InNb<sub>4</sub>O<sub>48</sub>P<sub>8</sub>S<sub>4</sub>Sc<sub>3</sub> in P1, No. 1 by r²SCANh → volume per atom 14.5 Å3/atom
O<sub>13</sub>Sc<sub>2</sub>Te<sub>5</sub> in P-1, No. 2 by HSE06+D3 → volume per atom 13.7 Å3/atom